First-principles data

compound  system  theory  ZPE [eV]
gaseous Mo(dmae)2⁺  quartet, cation of: bis(2-dimethylaminoethoxo)molybdenum  ωB97X-D3(BJ)  8.012
gaseous Ir(CO)3(NO)⁻  doublet, anion of: tricarbonyl(nitrosyl)iridium  ωB97X-D3(BJ)  0.823